First-principles data

Formula, Space group, System, Method, Remark, Result
Ga2La6NO, #225, -, MS1, -, "near-Fermi-level density of states (DOS, window half-width ≈ 0.4 eV) 0.543 states/eV per atom"
CuScCaSe3(001) slab, #11, slab thickness = 16.9 Å, hybrid DFT (HSE06), -, γ_surf 0.3 J/m2
MoVAs4(010) slab, #8, slab thickness = 9.8 Å, hybrid DFT (HSE06), -, electron work function 4.6 eV
Zn2Cd3MgO6, #146, "lanthanum on the magnesium site, 1/4 substitution", DFT (PBEsol), -, ΔE_sub -2.1 eV
InAl2Co3Ir3Hf3, #44, -, DFT (r2SCAN), -, V/N 15 Å3/atom
B2CS(110) slab, #122, slab thickness = 8.8 Å, r²SCAN+rVV10, -, calculated minimum direct band gap 1.669 eV
NbTaVC3, #156, "hafnium on the vanadium site (site 1 of 2), doped with 16.7% hafnium", DFT (r2SCAN), -, lattice parameter along the a axis 3.120 angstrom; lattice constant c 15.18 angstrom; avg. dopant–NN distance (6 neighbors) 2.228 angstrom; per-atom volume change ΔV/V0 1.896 %
Bi2MnMgS4Cl2, #12, "neutral native chlorine interstitial, 30 atoms per supercell, pure elements as reference", DFT (PBEsol), not the ground state, formation energy E_f 0.8 eV
Cd4S3Te(11-20) slab, #160, slab thickness = 8.5 Å, SG4, -, valence band maximum below the vacuum level 5.5 eV
RhTaP(001) slab, #62, slab thickness = 10.7 Å, DFT (PBEsol), -, γ_surf 2.5 J/m2
PdHfSi(001) slab, #62, slab thickness = 7.5 Å, hybrid DFT (HSE06), -, calculated VBM–CBM gap 0.0 eV
Ga6Mn5(001) slab, #71, slab thickness = 5.9 Å, DFT (PBEsol), -, γ_surf 1.6 J/m2
PdSrAs(11-20) slab, #194, slab thickness = 8.5 Å, DFT (PBEsol), -, mean NN distance 2.651 angstrom; distance between the top and bottom atomic planes of the slab 6.549 angstrom; minimum interatomic distance 2.399 angstrom
HfTiGe, P31m, "Zr substituting for Hf, 1 in 9", DFT (r2SCAN), -, lattice parameter along the a axis 7.055 angstrom; lattice constant c 3.696 angstrom; avg. dopant–NN distance (11 neighbors) 2.981 angstrom; per-atom volume change ΔV/V0 0.290 %
TaHf2Si2(100) slab, #127, slab thickness = 10.2 Å, r²SCAN+rVV10, -, electron work function 4.1 eV
Pb2AlZr5, #15, "gallium on the aluminum site, 1/4 substitution", hybrid DFT (HSE06), -, "near-Fermi-level density of states (DOS, window half-width ≈ 0.4 eV) 0.699 states/eV per atom"
InPt2La2, #127, "aluminum on the indium site, 1/6 substitution", DFT (r2SCAN), -, "near-Fermi-level density of states (DOS, window half-width ≈ 0.4 eV) 0.605 states/eV per atom"
Pt4W, #87, -, DFT (PBEsol), -, bulk modulus B0 308 GPa
In3Ga5P8, Pmm2, "neutral P vacancy (site 4 of 6), 32-atom cell", DFT (PBEsol), -, mean outward NN displacement Δr around the defect -0.144 angstrom; largest displacement of a host atom 0.681 angstrom
Al9CuAgTi, #99, "cadmium on the aluminum site (next to 8 Al, 2 Cu and 2 Ti), 1/36 substitution", AM05, -, "near-Fermi-level density of states (DOS, window half-width ≈ 0.4 eV) 0.399 states/eV per atom"
TiHf4SSe9, -, 2D sheet, DFT (LDA), -, calculated widest DOS gap near the Fermi level EF 0.369 eV; calculated gap between the highest occupied and lowest unoccupied levels 0.369 eV
PdZr3Hf3Sb2, #157, "neutral hafnium on the zirconium site, 27 atoms per supercell, pure elements as reference", hybrid DFT (HSE06), doubtful: it includes the strain energy of another functional's geometry, formation energy E_f 0.3 eV
AlLaSi2(11-20) slab, #164, slab thickness = 8.3 Å, BEEF-vdW, -, "near-Fermi-level density of states (DOS, window half-width ≈ 0.2 eV) 0.415 states/eV per atom"
NiCo5Ir, #107, -, DFT (r2SCAN), doubtful, formation energy from the elements 0.0 eV per atom